DFT results

1. rhenium trichloride (R-3m): r2SCAN+rVV10 rate of change of the top mode's frequency with pressure 1.8 cm-1/GPa, γ_i of the highest-frequency mode 0.06, γ_min for phonon modes with ω ≥ 50 cm-1 -0.1, bulk modulus (K) 12 GPa
2. Zr6Ir7Al16 (Fm-3m): r2SCAN meta-GGA rate of change of the top mode's frequency with pressure 3.9 cm-1/GPa, γ_i of the highest-frequency mode 1.64, γ_min for phonon modes with ω ≥ 50 cm-1 1.18, bulk modulus (K) 169 GPa
3. sulvanite-type copper tantalum telluride: r2SCAN+rVV10 rate of change of the top mode's frequency with pressure 2.2 cm-1/GPa, γ_i of the highest-frequency mode 0.38, γ_min for phonon modes with ω ≥ 50 cm-1 -0.3, bulk modulus (K) 38 GPa
4. C15b YMgNi4: r2SCAN meta-GGA rate of change of the top mode's frequency with pressure 5.5 cm-1/GPa, γ_i of the highest-frequency mode 2.45, γ_min for phonon modes with ω ≥ 50 cm-1 0.7, bulk modulus (K) 132 GPa
5. molybdenum borocarbide (Cmcm): r2SCAN meta-GGA rate of change of the top mode's frequency with pressure 3.0 cm-1/GPa, γ_i of the highest-frequency mode 1.31, γ_min for phonon modes with ω ≥ 50 cm-1 0.7, bulk modulus (K) 332 GPa
6. Ag2MgGeS4 (I-4): r2SCAN meta-GGA rate of change of the top mode's frequency with pressure 8.3 cm-1/GPa, γ_i of the highest-frequency mode 1.34, γ_min for phonon modes with ω ≥ 50 cm-1 0.51, bulk modulus (K) 61 GPa
7. Ba2CrNbO6 (P63/mmc): r2SCAN+U rate of change of the top mode's frequency with pressure 6.8 cm-1/GPa, γ_i of the highest-frequency mode 1.27, γ_min for phonon modes with ω ≥ 50 cm-1 0.42, bulk modulus (K) 149 GPa
8. D019 Fe3Ge: r2SCAN meta-GGA rate of change of the top mode's frequency with pressure 3.3 cm-1/GPa, γ_i of the highest-frequency mode 1.52, γ_min for phonon modes with ω ≥ 50 cm-1 1.0, bulk modulus (K) 136 GPa
9. K2AuSb (Cmcm): r2SCAN+rVV10 rate of change of the top mode's frequency with pressure 6.4 cm-1/GPa, γ_i of the highest-frequency mode 0.70, γ_min for phonon modes with ω ≥ 50 cm-1 -0.2, bulk modulus (K) 20 GPa
10. Sc5SiS4 (I4/m): r2SCAN meta-GGA rate of change of the top mode's frequency with pressure 5.5 cm-1/GPa, γ_i of the highest-frequency mode 1.37, γ_min for phonon modes with ω ≥ 50 cm-1 0.3, bulk modulus (K) 97 GPa
11. Sc2MoO6 (P42/mnm): r2SCAN meta-GGA rate of change of the top mode's frequency with pressure 5.0 cm-1/GPa, γ_i of the highest-frequency mode 1.16, γ_min for phonon modes with ω ≥ 50 cm-1 -6.7, bulk modulus (K) 194 GPa
12. Sc6Rh7Al16 (Fm-3m): r2SCAN meta-GGA rate of change of the top mode's frequency with pressure 4.7 cm-1/GPa, γ_i of the highest-frequency mode 1.68, γ_min for phonon modes with ω ≥ 50 cm-1 0.9, bulk modulus (K) 138 GPa
13. aluminum antimonide: r2SCAN+rVV10 rate of change of the top mode's frequency with pressure 6.3 cm-1/GPa, γ_i of the highest-frequency mode 1.13, γ_min for phonon modes with ω ≥ 50 cm-1 1.13, bulk modulus (K) 57 GPa; vs measured: bulk modulus = 58.2 GPa (zincblende)
14. orthorhombic cobalt ditelluride: r2SCAN meta-GGA rate of change of the top mode's frequency with pressure 5.2 cm-1/GPa, γ_i of the highest-frequency mode 1.78, γ_min for phonon modes with ω ≥ 50 cm-1 0.7, bulk modulus (K) 74 GPa
15. yttrium gallium garnet (Ia-3d): r2SCAN meta-GGA rate of change of the top mode's frequency with pressure 4.8 cm-1/GPa, γ_i of the highest-frequency mode 1.13, γ_min for phonon modes with ω ≥ 50 cm-1 0.7, bulk modulus (K) 176 GPa; vs measured: bulk modulus = 175 GPa (garnet, single crystal, from measured elastic constants, Brillouin scattering)
16. tetragonal scheelite BVO: r2SCAN meta-GGA rate of change of the top mode's frequency with pressure 3.1 cm-1/GPa, γ_i of the highest-frequency mode 0.53, γ_min for phonon modes with ω ≥ 50 cm-1 -0.6, bulk modulus (K) 139 GPa; vs measured: BiVO4 (C2/c): bulk modulus = 150 GPa